Computed values

scalar-relativistic r2SCAN predicts that an isolated pair of neutral F and I atoms (lowest electronic state found) has an E(HOMO) at a distance of 1.8 Å of -6.91 eV.

HISS gives an O vacancy near the interface of HfO2/SiO2 on Si(001) (0.5 Å into the amorphous SiO2 from interface 2, the first interface of SiO2 with HfO2, at a site bonded to 2 Hf + 1 Si) (remark: one site in one model; one charge is only metastable; the defect moves or rebonds away from this site; a nearby site is lower; a lower state of another sort isn't counted; the same calculation in HSE06 missed its lab check) a (+2/+1) charge transition level above the Si VBM of 1.81 eV.

HSE gives O vacancy in a-InGaZnO$_4$ (O environment 1In + 3Zn, 5-site mean) (remark: a learned potential made the glass; not checked against measurements; the RPA puts such levels lower in energy; some of its traps are shallow in r2SCAN, and may ionise in a larger cell) a (0/+2) charge transition level below the CBM of -0.14 eV, an E$_{CBM}$ − ε(+2/0), with any energy-lowering hop made in each charge state of -0.20 eV and an E$_C$ − ε(+2/0), both charge states at one site of -0.07 eV.

ωB97X-D3(BJ) predicts that gaseous P(SiH3)3⁺ (doublet, cation of: tris(silyl)phosphine) has a charge on the P atom from Hirshfeld population analysis (HPA) of 0.11 e, a Hirshfeld charge on each silyl ligand of 0.30 e, a Hirshfeld spin population on the P atom of 0.76 and a Hirshfeld spin population on each silyl ligand of 0.08.